HSE06+SOC gives Be2SnGeAs4 (space group I-4) a undoped carriers of each sign (600 K) of 2.9e+14 per cm³ and a undoped carriers of each sign (900 K) of 3.2e+16 per cm³.
r²SCAN+SOC predicts that cubic Zn8TeSe7 (space group F-43m, No. 216) has a undoped carriers of each sign (900 K) of 3e+15 per cm³.
r²SCAN+SOC predicts that AgCu2SbSe4 (space group I-42m) (remark: The undoped crystal's own electrons and holes change the coefficient by 10 μV/K or more up to 10²⁰ per cm³ at 300 K, up to 10²⁰ at 600 K and up to 10²¹ at 900 K, and the second set's often at heavier doping and lower temperature too. Those values, of which some even have their sign reversed, hang on the overlap, and on giving electrons and holes the same relaxation time. r2SCAN can close a real gap) has a undoped carriers of each sign (300 K) of 3.4e+19 per cm³, a undoped carriers of each sign (600 K) of 8.1e+19 per cm³ and a undoped carriers of each sign (900 K) of 1.7e+20 per cm³.
HSE06+SOC gives cubic PbTe2 (space group Pa-3, No. 205) a undoped carriers of each sign (300 K) of 5e+17 per cm³, a undoped carriers of each sign (600 K) of 4.8e+18 per cm³ and a undoped carriers of each sign (900 K) of 1.9e+19 per cm³.
r²SCAN+SOC predicts that hexagonal ZnWN2 (space group P63mc, No. 186) (remark: The undoped crystal's own electrons and holes change the coefficient by 10 μV/K or more up to 10¹⁹ per cm³ at 300 K, up to 10²⁰ at 600 K and up to 10²⁰ at 900 K, and the second set's often at heavier doping and lower temperature too. Those values, of which some even have their sign reversed, hang on the overlap, and on giving electrons and holes the same relaxation time. r2SCAN can close a real gap. HSE06 gives these bands a gap of 0.35 eV) has a undoped carriers of each sign (300 K) of 2.7e+19 per cm³, a undoped carriers of each sign (600 K) of 5.5e+19 per cm³ and a undoped carriers of each sign (900 K) of 9.6e+19 per cm³.
r²SCAN+SOC gives hexagonal CaGa2As2 (space group P63/mmc, No. 194) (remark: The undoped crystal's own electrons and holes change the coefficient by 10 μV/K or more up to 10¹⁸ per cm³ at 600 K and up to 10¹⁹ at 900 K, and the second set's often at heavier doping and lower temperature too. Those values hang on the gap, and on giving electrons and holes the same relaxation time. r2SCAN usually makes a gap too narrow. HSE06 gives these bands a gap of 0.47 eV) a undoped carriers of each sign (300 K) of 3.1e+16 per cm³, a undoped carriers of each sign (600 K) of 1.2e+18 per cm³ and a undoped carriers of each sign (900 K) of 5.6e+18 per cm³.
HSE06+SOC predicts that orthorhombic NbIrS4 (space group Pmn21, No. 31) has a undoped carriers of each sign (600 K) of 9.2e+16 per cm³ and a undoped carriers of each sign (900 K) of 2.4e+18 per cm³.
HSE06+SOC gives trigonal Ca3Cu2Zn2As4 (space group P-3m1, No. 164) a undoped carriers of each sign (300 K) of 7.2e+13 per cm³, a undoped carriers of each sign (600 K) of 1.1e+17 per cm³ and a undoped carriers of each sign (900 K) of 1.7e+18 per cm³.
HSE06+SOC gives monoclinic AgCdAlTe3 (space group Cm, No. 8) a undoped carriers of each sign (600 K) of 1.1e+14 per cm³ and a undoped carriers of each sign (900 K) of 1.3e+16 per cm³.
HSE06+SOC gives rhombohedral ScAlCO (space group R-3m, No. 166) a undoped carriers of each sign (600 K) of 1.5e+15 per cm³ and a undoped carriers of each sign (900 K) of 1.2e+17 per cm³.
r²SCAN+SOC predicts that monoclinic Cu2HgSiTe2S2 (space group C2, No. 5) (remark: The undoped crystal's own electrons and holes change the coefficient by 10 μV/K or more up to 10¹⁸ per cm³ at 600 K and up to 10¹⁹ at 900 K, and the second set's often at heavier doping and lower temperature too. Those values, of which some even have their sign reversed, hang on the gap, and on giving electrons and holes the same relaxation time. r2SCAN usually makes a gap too narrow. HSE06 gives these bands a gap of 0.96 eV) has a undoped carriers of each sign (300 K) of 3.1e+15 per cm³, a undoped carriers of each sign (600 K) of 4.3e+17 per cm³ and a undoped carriers of each sign (900 K) of 4e+18 per cm³.
hybrid DFT (HSE06) gives trigonal LiSmCu2P2 (space group P-3m1, No. 164) a undoped carriers of each sign (300 K) of 2.1e+20 per cm³, a undoped carriers of each sign (600 K) of 2.3e+20 per cm³ and a undoped carriers of each sign (900 K) of 2.6e+20 per cm³.
r²SCAN+SOC gives orthorhombic Ca2In2O5 (space group Ima2, No. 46) a undoped carriers of each sign (900 K) of 5.2e+15 per cm³.
r²SCAN+SOC predicts that monoclinic Ag2In2Se3S (space group C2, No. 5) (remark: The undoped crystal's own electrons and holes change the coefficient by 10 μV/K or more up to 10¹⁸ per cm³ at 600 K and up to 10¹⁹ at 900 K, and the second set's often at heavier doping and lower temperature too. Those values, of which some even have their sign reversed, hang on the gap, and on giving electrons and holes the same relaxation time. r2SCAN usually makes a gap too narrow. HSE06 gives these bands a gap of 1.15 eV) has a undoped carriers of each sign (600 K) of 3.4e+16 per cm³ and a undoped carriers of each sign (900 K) of 6e+17 per cm³.
r²SCAN+SOC predicts that orthorhombic BaCu2P4 (space group Fddd, No. 70) (remark: The undoped crystal's own electrons and holes change the coefficient by 10 μV/K or more up to 10²¹ per cm³ at 300 K, up to 10²¹ at 600 K and up to 10²¹ at 900 K, and the second set's often at heavier doping and lower temperature too. Those values, of which some even have their sign reversed, hang on the overlap, and on giving electrons and holes the same relaxation time. r2SCAN can close a real gap. HSE06 gives these bands no gap) has a undoped carriers of each sign (300 K) of 3.4e+20 per cm³, a undoped carriers of each sign (600 K) of 4e+20 per cm³ and a undoped carriers of each sign (900 K) of 4.8e+20 per cm³.
r²SCAN+SOC gives C8H7CuO2S (space group Pc) a undoped carriers of each sign (600 K) of 3.4e+14 per cm³ and a undoped carriers of each sign (900 K) of 4.5e+16 per cm³.
r²SCAN+SOC predicts that rhombohedral Zn4TeSe3 (space group R3m, No. 160) (remark: The undoped crystal's own electrons and holes change the coefficient by 10 μV/K or more up to 10¹⁸ per cm³ at 900 K, and the second set's often at heavier doping and lower temperature too. Those values hang on the gap, and on giving electrons and holes the same relaxation time. r2SCAN usually makes a gap too narrow. HSE06 gives these bands a gap of 1.24 eV) has a undoped carriers of each sign (600 K) of 5.8e+15 per cm³ and a undoped carriers of each sign (900 K) of 1.3e+17 per cm³.
HSE06+SOC gives monoclinic RbCu3S2 (space group C2/m, No. 12) a undoped carriers of each sign (900 K) of 5.1e+15 per cm³.
r²SCAN+SOC gives Cu2Ga2TeS3 (space group C2) (remark: The undoped crystal's own electrons and holes change the coefficient by 10 μV/K or more up to 10¹⁸ per cm³ at 900 K, and the second set's often at heavier doping and lower temperature too. Those values hang on the gap, and on giving electrons and holes the same relaxation time. r2SCAN usually makes a gap too narrow. HSE06 gives these bands a gap of 1.74 eV) a undoped carriers of each sign (600 K) of 1.9e+15 per cm³ and a undoped carriers of each sign (900 K) of 1e+17 per cm³.
r²SCAN+SOC gives triclinic BaNpO4(OH)·H2O (space group P-1, No. 2) (remark: The undoped crystal's own electrons and holes change the coefficient by 10 μV/K or more up to 10¹⁸ per cm³ at 900 K, and the second set's often at heavier doping and lower temperature too. Those values hang on the gap, and on giving electrons and holes the same relaxation time. r2SCAN usually makes a gap too narrow. HSE06 gives these bands a gap of 3.18 eV; The holes are so heavy that they may hop rather than move in bands, which the calculation assumes) a undoped carriers of each sign (900 K) of 6.1e+17 per cm³.
r²SCAN+SOC gives delta-GaSe (space group P63mc, No. 186) a undoped carriers of each sign (900 K) of 8.6e+15 per cm³.
HSE06+SOC predicts that GaAl3As4 (space group P-43m) has a undoped carriers of each sign (900 K) of 5.4e+14 per cm³.
HSE06+SOC predicts that tetragonal Hf2RuPdSb2 (space group I-42d, No. 122) has a undoped carriers of each sign (600 K) of 2e+15 per cm³ and a undoped carriers of each sign (900 K) of 1.6e+17 per cm³.
r²SCAN+SOC predicts that tetragonal BaMg2Si2 (space group I4/mmm, No. 139) (remark: The undoped crystal's own electrons and holes change the coefficient by 10 μV/K or more up to 10²¹ per cm³ at 300 K, up to 10²¹ at 600 K and up to 10²¹ at 900 K, and the second set's often at heavier doping and lower temperature too. Those values, of which some even have their sign reversed, hang on the overlap, and on giving electrons and holes the same relaxation time. r2SCAN can close a real gap. HSE06 gives these bands no gap) has a undoped carriers of each sign (300 K) of 4.1e+20 per cm³, a undoped carriers of each sign (600 K) of 4.6e+20 per cm³ and a undoped carriers of each sign (900 K) of 5.7e+20 per cm³.
r²SCAN+SOC gives hexagonal KAuTe (space group P63/mmc, No. 194) (remark: The undoped crystal's own electrons and holes change the coefficient by 10 μV/K or more up to 10²⁰ per cm³ at 300 K, up to 10²⁰ at 600 K and up to 10²⁰ at 900 K, and the second set's often at heavier doping and lower temperature too. Those values, of which some even have their sign reversed, hang on the overlap, and on giving electrons and holes the same relaxation time. r2SCAN can close a real gap) a undoped carriers of each sign (300 K) of 1.1e+19 per cm³, a undoped carriers of each sign (600 K) of 2.3e+19 per cm³ and a undoped carriers of each sign (900 K) of 4e+19 per cm³.
r²SCAN+SOC gives ErWC2 (space group Pnma) (remark: The undoped crystal's own electrons and holes change the coefficient by 10 μV/K or more up to 10²¹ per cm³ at 300 K, up to 10²¹ at 600 K and up to 10²¹ at 900 K, and the second set's often at heavier doping and lower temperature too. Those values, of which some even have their sign reversed, hang on the overlap, and on giving electrons and holes the same relaxation time. r2SCAN can close a real gap) a undoped carriers of each sign (300 K) of 2e+21 per cm³, a undoped carriers of each sign (600 K) of 2.1e+21 per cm³ and a undoped carriers of each sign (900 K) of 2.3e+21 per cm³.
r²SCAN+SOC predicts that hexagonal CdS (space group P63mc, No. 186) has a undoped carriers of each sign (900 K) of 2.1e+15 per cm³.
r²SCAN+SOC predicts that cubic Hf3N4 (space group I-43d) has a undoped carriers of each sign (600 K) of 3.5e+14 per cm³ and a undoped carriers of each sign (900 K) of 3.9e+16 per cm³.
r²SCAN+SOC gives monoclinic CuGaTeSe (space group Cc, No. 9) (remark: The undoped crystal's own electrons and holes change the coefficient by 10 μV/K or more up to 10¹⁹ per cm³ at 900 K, and the second set's often at heavier doping and lower temperature too. Those values hang on the gap, and on giving electrons and holes the same relaxation time. r2SCAN usually makes a gap too narrow. HSE06 gives these bands a gap of 1.26 eV) a undoped carriers of each sign (300 K) of 1.8e+13 per cm³, a undoped carriers of each sign (600 K) of 2.5e+16 per cm³ and a undoped carriers of each sign (900 K) of 4.5e+17 per cm³.
r²SCAN+SOC predicts that orthorhombic BaSn (space group Cmcm, No. 63) (remark: The undoped crystal's own electrons and holes change the coefficient by 10 μV/K or more up to 10²⁰ per cm³ at 300 K, up to 10²⁰ at 600 K and up to 10²¹ at 900 K, and the second set's often at heavier doping and lower temperature too. Those values, of which some even have their sign reversed, hang on the overlap, and on giving electrons and holes the same relaxation time. r2SCAN can close a real gap. HSE06 gives these bands no gap) has a undoped carriers of each sign (300 K) of 3.3e+20 per cm³, a undoped carriers of each sign (600 K) of 3.8e+20 per cm³ and a undoped carriers of each sign (900 K) of 4.8e+20 per cm³.
HSE06+SOC predicts that orthorhombic Cd2GeAs4 (space group Pnma, No. 62) has a undoped carriers of each sign (600 K) of 3.2e+16 per cm³ and a undoped carriers of each sign (900 K) of 6.6e+17 per cm³.
HSE06+SOC gives trigonal GeSb4Te7 a undoped carriers of each sign (300 K) of 1.1e+17 per cm³, a undoped carriers of each sign (600 K) of 1.8e+18 per cm³ and a undoped carriers of each sign (900 K) of 9e+18 per cm³.